| Formula | Symmetry | System | Functional | Remark | Surface energy [J/m²] |
|---|---|---|---|---|---|
| Sc2O2Te | P-3m1 | (0001) surface | DFT (r2SCAN) | - | 0.67 |
| rock-salt SnTe (110) surface | - | - | r2SCAN+rVV10 | - | 0.41 |
| ZnAgPdDy (331) surface | No. 216 | - | DFT-PBEsol | - | 1.14 |
| Au5Li5Sb (11-20) surface | No. 156 | - | r2SCAN+rVV10 | - | 0.82 |
| In4ZnON4 (100) surface | No. 36 | - | r2SCAN+rVV10 | - | 1.37 |
| LiAgInAlSe4 | I-4 | (102) surface | r2SCAN+rVV10 | - | 0.60 |
| SnAs2 (100) surface | No. 58 | - | DFT (r2SCAN) | - | 0.31 |
| PtZnO2 (203) surface | No. 115 | - | DFT (r2SCAN) | - | 1.33 |
| Po2Te3 (40-1) surface | No. 12 | - | r2SCAN+rVV10 | perhaps lowered by a distortion | 0.31 |
| Rb4Te3S3 (001) surface | No. 1 | - | r2SCAN+rVV10 | - | 0.28 |
| Cs2GeO3 | P63 | (12-30) surface | DFT-PBEsol | - | 0.18 |
| SnMg2As2Se (116) surface | No. 119 | - | DFT (r2SCAN) | - | 0.60 |
| NaCs2SbF6 (311) surface | No. 225 | - | r2SCAN+rVV10 | - | 0.32 |
| WAl6O12 (100) surface | No. 1 | - | DFT (r2SCAN) | may be polar | 1.65 |
| As6S4 (100) surface | No. 115 | - | r2SCAN+rVV10 | perhaps lowered by a distortion | 0.09 |
| Lu3GeS2 (131) surface | No. 15 | - | DFT (r2SCAN) | - | 0.78 |